First-principles data

According to r²SCAN+SOC, arsenic incorporated on the gold sublattice (AsAu) in Hf4AuGeN2 in P-6m2 (1 out of 4) has an electronic density of states near the Fermi level (within about 0.4 eV) of 0.355 states/eV per atom.
At the hybrid DFT (HSE06) level, nickel incorporated on the ruthenium sublattice (NiRu) in marcasite-type ruthenium dinitride (1 out of 8) shows an electronic density of states near the Fermi level (within about 0.4 eV) of 0.187 states/eV per atom.
According to hybrid DFT (HSE06), CaAg4P2 in Cmmm has an electronic density of states near the Fermi level (within about 0.4 eV) of 0.201 states/eV per atom, a G_Hill of 28.45 GPa, a Hill Young's modulus EH of 76.40 GPa and a Voigt-Reuss-Hill Poisson ratio ν_VRH of 0.343.
According to hybrid DFT (HSE06), a neutral interstitial hydrogen atom (H(i)) in SrPd4Bi2 in I4/mcm (28-atom supercell) has an electronic density of states near the Fermi level (within about 0.4 eV) of 0.385 states/eV per atom.